Calculated properties

monoclinic ClDyI2 [C2/m] was studied in r²SCAN+rVV10, where its mh* at 3° from [101] equals 0.60 m₀, its b-axis hole effective mass equals 2.0 m₀ and its mh* at 5° from [10−1] equals 2.1 m₀.
monoclinic CrPS2Se2 [C2/m] was studied in r²SCAN+rVV10, where its b-axis hole effective mass equals 0.46 m₀ and its hole effective mass along the a axis equals 1.3 m₀.
rhombohedral potassium metathioborate [R-3c] was studied in r²SCAN, where its hole effective mass in the ab plane equals 0.96 m₀ and its mh* along c equals 5.1 m₀.
Within r²SCAN+rVV10, monoclinic BiPaSe4 [P2/m] is found to have an effective mass of holes at 4° to the ab-plane normal of 0.29 m₀, a b-axis hole effective mass of 2.0 m₀ and an effective mass of holes at 4° to the a-axis of 2.5 m₀.
hexagonal BaFe4O7 [P63/m] was studied in r²SCAN+U, where its hole effective mass in the ab plane equals 1.3 m₀.
alpha-lithium nitride was studied in r²SCAN, where its hole effective mass in the ab plane equals 1.1 m₀ and its mh* along c equals 5.2 m₀.
Within r²SCAN+rVV10, BaHI2 [C2/m] is found to have a mh* (12° from a*) of 0.73 m₀, a b-axis hole effective mass of 1.5 m₀ and a hole effective mass mh* at 12° from [001] of 3.1 m₀.
Within r²SCAN, monoclinic Al2H12N3O12P3 [C2/c] is found to have a hole effective mass along the a axis of 7.7 m₀ and a b-axis hole effective mass of 13 m₀.
monoclinic Cl2F4GeRb2 [C2/m] was studied in r²SCAN, where its b-axis hole effective mass equals 3.7 m₀ and its hole effective mass along the a axis equals 7.0 m₀.
tetragonal Ca2H5Rh [I4mm] was studied in r²SCAN, where its hole effective mass in the ab plane equals 1.9 m₀ and its mh* along c equals 1.2 m₀.
Within r²SCAN, hexagonal barium oxide [P63/mmc] is found to have a hole effective mass in the ab plane of 4.0 m₀ and a mh* along c of 4.4 m₀.
Within r²SCAN, monoclinic palladium(II) disulfate [P21/c] is found to have a mh* (14° from a*) of 5.0 m₀, a b-axis hole effective mass of 6.5 m₀ and a hole effective mass mh* at 14° from [001] of 9.7 m₀.
zeolite SSZ-24 (silica) was studied in r²SCAN, where its hole effective mass in the ab plane equals 11 m₀ and its mh* along c equals 1.2 m₀.
Within r²SCAN+U+rVV10, rhombohedral Cl8NaNi2Rb [R-3] is found to have a hole effective mass in the ab plane of 4.7 m₀ and a mh* along c of 15 m₀.
Within r²SCAN+rVV10, orthorhombic As2KPRb [Fmmm] is found to have a b-axis hole effective mass of 0.44 m₀, a hole effective mass along the a axis of 0.78 m₀ and a mh* along c of 2.1 m₀.
Within r²SCAN, monoclinic CuF5Zn [C2/c] is found to have a hole effective mass along [10−1] of 0.96 m₀, a b-axis hole effective mass of 4.4 m₀ and a hole effective mass along [101] of 12 m₀.
Within r²SCAN+rVV10, monoclinic AsBi3Ca6 [P21/c] is found to have a hole effective mass mh* at 17° from [001] of 0.40 m₀, a b-axis hole effective mass of 1.2 m₀ and a mh* (17° from a*) of 2.6 m₀.
triclinic PtC2N2H8Cl2 [P-1] was studied in r²SCAN+rVV10, where its b-axis hole effective mass equals 0.28 m₀.
monoclinic AsP2Sb [Cm] was studied in r²SCAN+rVV10, where its hole effective mass mh* at 13° from [001] equals 0.11 m₀, its b-axis hole effective mass equals 0.19 m₀ and its mh* (13° from a*) equals 2.1 m₀.
Within r²SCAN, monoclinic Na2NpS4Ti [P2/m] is found to have a hole effective mass along the a axis of 0.55 m₀ and a b-axis hole effective mass of 1.4 m₀.
monoclinic F8H2Na2Ru [C2/m] was studied in r²SCAN, where its b-axis hole effective mass equals 35 m₀ and its hole effective mass along the a axis equals 47 m₀.
Within r²SCAN, monoclinic F6NaRh [C2/m] is found to have a mh* at 22° from [101] of 7.7 m₀, a mh* at 13° from [10−1] of 15 m₀ and a b-axis hole effective mass of 21 m₀.
Within r²SCAN, Rb3Mn2H9 [R-3c] is found to have a hole effective mass in the ab plane of 12 m₀ and a mh* along c of 9.4 m₀.
Within r²SCAN, rhombohedral Na2O6PoTi [R3] is found to have a hole effective mass in the ab plane of 6.8 m₀ and a mh* along c of 12 m₀.